Calculated properties

| Crystal | Space group | Case | Theory | Remark | Result |
|---|---|---|---|---|---|
| Ga2O3(010) (β phase, bare surface) | - | top Ga atom (originally bonded to 3 O) carrying 2 CF3COO (the surface has 2 H on its O atoms), simulation cell with a 1.37 nm² cross-section parallel to the surface | r²SCAN+rVV10 | a state may be metastable; the surface is metastable, as it has a lower form | Bader charge of the Ga atom 1.97 e; total Bader charge of the ligands -1.42 e; outward displacement of the Ga atom 0.28 Å; length of the Ga atom's shortest bond to the surface 1.78 Å; number of the Ga atom's remaining bonds to the surface 2 |
| SiHCl3 adsorbed on Si-terminated C54-TiSi2(111) | - | - | detailed balance with unit sticking on rev-vdW-DF2 | this method missed its lab check on binding energies; an adsorbed state has a lower form, perhaps behind a barrier; a pose with a barely broken bond is lower; some starts fell apart, so it may be short-lived | log10 of the desorption rate constant in s⁻¹ (200 °C) 12.6; log10 of the desorption rate constant in s⁻¹ (300 °C) 13.1; log10 of the desorption rate constant in s⁻¹ (400 °C) 13.4 |
| gaseous Bi(NH2)2 | - | name: diamidobismuth | r²SCAN-D4//ωB97X-D3(BJ) | not checked against measurements | vertical ionization energy 6.89 eV; adiabatic ionization energy 6.57 eV; vertical electron affinity 0.48 eV; adiabatic electron affinity 1.01 eV; anion vertical detachment energy 1.15 eV |
| zinc-blende ZnS | F-43m | Sb on S's site | DFT-HSE06 | the host's gap may be too narrow; not checked against measurements | transition level above valence band (+1/0) 0.89 eV; transition level below conduction band (+1/0) 2.48 eV; transition level above valence band (0/-1) 1.53 eV; transition level below conduction band (0/-1) 1.85 eV |
| AlN | P63mc | N recoil, B4 (wurtzite) structure, knock-on atom with 4 bonds to Al, 192-atom box at 0 K, knock-on direction [-1 0.57 0.43 0.55], 33° from aiming at a first neighbour, Al atom at forward distance 1.6 Å and lateral offset 1.0 Å, one simulation with 20.6 eV initial kinetic energy | r²SCAN molecular dynamics | - | potential energy over the perfect crystal's (at 292.05 fs) 12.79 eV |
| AlSb | F-43m | Cu on Al's site, charge -2, no free-carrier scattering | r²SCAN + T-matrix and Boltzmann transport | this method missed its lab check on dopants that give free carriers; the defect's scattering is probably a little low | lattice thermal conductivity at 300 K (1e17 defects/cm³) 62.7 W/(m K); lattice thermal conductivity at 300 K (1e18 defects/cm³) 62.0 W/(m K); lattice thermal conductivity at 300 K (1e19 defects/cm³) 56.3 W/(m K); lattice thermal conductivity at 300 K (1e20 defects/cm³) 35.8 W/(m K); lattice thermal conductivity at 300 K (1e21 defects/cm³) 15.6 W/(m K) |
| hydroxylated ZrO2(-111) in the monoclinic phase, with 4.5 bridging OH/nm² | - | tetrakis(dimethylamido)zirconium adsorbed on a full inhibitor layer of (dimethylamino)trimethylsilane (bound by SiMe3(NMe2) + H* → SiC3H9* + C2H7N; 3.0 per nm²), less one molecule per cell,, cell footprint 1.33 nm² | transition-state theory on optB88-vdW//r²SCAN+rVV10 | not checked against measurements; with estimated vibrations | Arrhenius activation energy of molecular desorption (250 °C) 1.14 eV; log10 of the rate constant of molecular desorption in s⁻¹ (150 °C) 9.6; log10 of the rate constant of molecular desorption in s⁻¹ (250 °C) 12.2 |
| gaseous Se(SH)⁺ | - | triplet, cation of: (sulfanyl)selenium | ωB97M-V//ωB97X-D3(BJ) | the singlet is spin-contaminated, so the true gap may differ much; a ground state's spin is unsure | electronic energy of the singlet relative to the triplet -0.02 eV |
| O loss from CH3C(O)2CHC(CH3)O* to give acac* + O* on Mo(110) | - | acac: acetylacetonate | rev-vdW-DF2 | - | C-O distance in the transition state (breaking bond) 1.75 Å; magnitude of the transition state's imaginary frequency (rigid slab) 318 cm-1; net Bader charge on the adsorbate in the transition state -2.38 e; zero-point correction to the forward barrier -0.03 eV |
| Pt(CH2CHCH2)2* → Pt(CH2CHCH2)* + CH2CHCH2* on Si-terminated PtSi(011) (b < a < c) | - | - | harmonic transition-state theory on optB88-vdW//rev-vdW-DF2 | the same calculation in rev-vdW-DF2 missed its lab check on barriers | log10 of the forward rate constant in s⁻¹ (200 °C) 7.9; log10 of the forward rate constant in s⁻¹ (300 °C) 8.8; log10 of the forward rate constant in s⁻¹ (400 °C) 9.5; log10 of the backward rate constant in s⁻¹ (300 °C, per site at unit coverages) 8.9; log10 of the reaction probability per collision from the gas (300 °C) 0.0 |
| gas-phase dissociation InMe3(C2H4) → InMe3 + C2H4 | - | - | PBE0-D3(BJ)//ωB97X-D3(BJ) | not checked against measurements | bond dissociation energy at 0 K 0.27 eV |
| amorphous Al2O3 with 7.2 OH per nm² | - | reaction O-H* + Mo(NtBu)2(NMe2)2 → O-Mo(NtBu)(NHtBu)(NMe2)2* (Mo(NtBu)2(NMe2)2 = bis(tert-butylimido)bis(dimethylamido)molybdenum), 2.22 nm² cell | r²SCAN+rVV10 | one patch of a glass that a learned potential made; the slab has a lower form | Bader charge of the reacting Mo atom at the transition state 2.36 e; Bader charge of the reacting N atom at the transition state -1.16 e |
| elementary step SiI3CH2CHCH2* → CH2CHCH2* + SiI3* on Ni-terminated δ-phase Ni2Si(100) (b < a < c setting) | - | - | optB88-vdW//rev-vdW-DF2 | the same calculation in rev-vdW-DF2 missed its lab check; only an estimate, as no saddle converged | activation barrier from the adsorbed reactant 0.49 eV; energy of the transition state relative to the gas-phase reactant -1.96 eV |
| the aqueous cleavage of the Ge-H bond of GeH(GeH3)2-H (a cluster model of germanium) by OH⁻ with N(CH3)4⁺ | - | 3 further explicit waters, etchant at 1 mol/L, its parts already together, direct path with no adduct | r²SCAN-D4/SMD//B3LYP-D4 | this method missed its lab check; rough, as its top isn't a saddle; ωB97M-V's barriers for Ge and SiGe are far above those from measured etch rates | Gibbs energy barrier at 25 °C (largest rise from the reactants or any minimum reached first) 116.7 kJ/mol; log10 of the Eyring rate per bond in s⁻¹ (25 °C, 1 mol/L of preassociated etchant) -7.6 |
| perovskite modification of KNbO3 | - | (001)-oriented film under -3% biaxial strain, space group P4mm, pseudocubic setting with a ≤ b | DFT-PBEsol | not checked against measurements; the cell is polar, so this may be a frozen ferroelectric's response | ionic polarization from formal charges 37.0 μC/cm² |
| InGaZnO4 | P2/m | Mg-vacancy pair (Mg_Zn–V_Zn), Ga and Zn ordered in rows, charge -2, atom: O with 2 Ga at 1.83 Å and 1 Mg at 2.08 Å, 2.1 Å from the defect | PBEsol ΔSCF on r²SCAN geometries | such values missed their lab check | core-level O 1s binding-energy shift (relative to the same site in the perfect crystal) -1.31 eV; core-level O 1s binding-energy shift (relative to the mean over O's sites in the perfect crystal) -1.04 eV |
| ZrCuSiAs | P4/nmm | r²SCAN geometry | DFT-r2SCAN | - | mean Fermi velocity 7.06 ×10⁵ m/s |
| amorphous HfO2 with 6.7 OH per nm² | - | reaction O-H* + Ru(EtCp)2 → O-Ru(EtCp)* + EtCpH (Ru(EtCp)2 = bis(ethylcyclopentadienyl)ruthenium) at a full inhibitor layer of aniline (bound by aniline + OH* → C6H6N* + H2O; 4.2 per nm²), less one molecule per cell,, 1.19 nm² cell, gas at 10 Pa | transition-state theory on r²SCAN+rVV10 | not checked against measurements; no saddle was found; one patch of a glass that a learned potential made; the products lie above the transition state; with estimated vibrations | log10 of the net rate per site in s⁻¹, ignoring competing reactions (150 °C) -14.9; log10 of the net rate per site in s⁻¹, ignoring competing reactions (250 °C) -11.4; log10 of the net rate per site in s⁻¹, ignoring competing reactions (350 °C) -9.1 |
| amorphous In-Ga-O with In:Ga = 2:1 | - | O atom (bonded to 3 In and 1 Ga; 2.73 Å from the defect) at an O vacancy holding two H (charge +2; as one H on metal and a hydroxyl; the missing O was bonded to 4 In; nearest metals In at 2.1 Å, In at 2.2 Å, In at 2.3 Å, In at 2.6 Å and In at 3.6 Å) | HSE06 on r²SCAN geometries | such values missed their lab check; a learned potential made the glass | quadrupole coupling C_Q of ¹⁷O 3.08 MHz |
| (101)-oriented SiO2 in the alpha-cristobalite phase with 4.9 surface F atoms per nm² | - | etch step (*O)3SiF + COF2(g) → (*O)2SiF2 + *OCOF (COF2 breaking the Si-O back bond), computational cell spanning 1.63 nm² in the surface plane | HSE06-D3(BJ)//r²SCAN+rVV10 | r2SCAN+rVV10 missed its lab check on barriers | activation barrier (from the adsorbed state) 2.15 eV; transition-state energy (relative to the separated reactants) 1.90 eV; reverse barrier 1.55 eV; overall barrier (largest rise from any state to a later one) 2.15 eV |
| Rh(CH2CHCH2)3* dissociation into Rh(CH2CHCH2)2* and CH2CHCH2* on Rh(111) | - | - | RPBE//rev-vdW-DF2 | this method puts whole depositions too far uphill | reaction energy (each species adsorbed separately) -1.63 eV |
| TiC | Fm-3m | H randomly substituted for C, 5.8 defects per 100 lattice sites, i.e. 12% of the C sublattice | DFT-PBEsol | - | root-mean-square displacement of the atoms from their lattice sites 0.06 Å; largest principal strain against the perfect crystal at equal volume (in any cell, uncertain by up to 2 points) 0.2 % |
| F_O in amorphous In-Ga-Zn-O (In:Ga:Zn = 1:1:2) | - | site-averaged | HSE06 (relaxed in HSE06) | a learned potential made the glass; not checked against measurements | reaction energy of filling the O vacancy (negative if favourable) (from ½F2, charge 0 when empty and +1 when filled, Fermi level at the conduction band minimum) -4.00 eV; reaction energy of filling the O vacancy (negative if favourable) (from ½F2, charge +2 when empty and +1 when filled, Fermi level at the conduction band minimum) -4.54 eV |
| an isolated pair of neutral N and Os atoms | - | lowest electronic state found, relative to the separate atoms | scalar-relativistic CCSD(T) | not checked against measurements; lacks spin-orbit coupling, which matters here | interaction energy (0.8 Å apart) 133.0 eV; interaction energy (0.9 Å apart) 72.86 eV; interaction energy (1 Å apart) 38.78 eV; interaction energy (1.1 Å apart) 18.99 eV; interaction energy (1.2 Å apart) 7.371 eV; interaction energy (1.3 Å apart) 0.490 eV |